First-principles data

- Ga2SbBi [R3m], (11-20) surface, 6.7 Å film: DFT-PBE work function Φ 4.32 eV
- orthorhombic CaAg (001) [Cmcm, No. 63], slab thickness = 7.0 Å: DFT-PBE work function Φ 3.25 eV
- cubic K$_2$MoCl$_6$ (111) [Fm$\bar{3}$m, No. 225], slab thickness = 5.6 Å: DFT-PBEsol work function Φ 5.13 eV
- cubic TiS2 [Fd-3m], (001) surface, 12.0 Å film: DFT-PBE work function Φ 5.79 eV